{"compound": "diamond cubic Si", "space_group": "Fd-3m", "system": "S on Si's site next to S on Si's site, charge +1, spin 1/2, about D3d symmetry, nucleus: Si with 4 Si at 2.35 to 2.36 Å, 3.86 Å from the atom with the most spin, mean of 6 alike", "method": "DD-PBE0 on HSE06 geometries", "remark": "probably depends on the cell's size; sensitive to the k-mesh; the isotropic part lacks core polarization", "²⁹Si Fermi contact term [MHz]": -13.0, "axial component b of the ²⁹Si hyperfine tensor (A∥ = a + 2b) [MHz]": -0.38}
{"compound": "4H-silicon carbide", "system": "substitutional S on the C site (SC), 4H polytype, charge +1, spin 1/2, on the hexagonal site of C, about Cs symmetry, nucleus: Si with 4 C at 1.87 to 1.89 Å, 3.12 Å from the atom with the most spin, mean of 2 alike", "method": "HSE", "remark": "rough, as it's sensitive to the k-mesh; the isotropic part lacks core polarization", "²⁹Si Fermi contact term [MHz]": -20.0, "axial component b of the ²⁹Si hyperfine tensor (A∥ = a + 2b) [MHz]": -1.37}